First-principles data

When W(NtBu)2(NMe2)2 adsorbed on chlorinated rutile TiO2(110), with 2.6 terminal Cl and 2.6 bridging Cl per nm² (non-dissociative adsorption, θ = 0.44 nm⁻²) is calculated with r²SCAN+rVV10 (remark: the gap nearly closes, so it's sensitive to the cell and method), the shortest nonbonded distance from adsorbate H to surface Ti is 3.05 Å and the largest change in W-N bond length on adsorption is 0.013 Å.